Computed values

HSE06 (partly with r2SCAN force constants) + T-matrix and Boltzmann transport gives Br$_{C}$ in 3C-SiC (charge +3, no free-carrier scattering, 1e20 defects/cm³, 300 K, relaxation-time approximation) (remark: the same calculation in r2SCAN missed its lab check on dopants that give free carriers; the defect's scattering is probably a little low; may not be converged in the phonon mesh; from a small supercell, whose images affect the defect strongly) a vibrational frequency below which modes carry 50% of the phonon heat flux of 2.0 THz and a phonon mean free path (MFP) at which cumulative κ reaches 50% of the total of 2600 nm.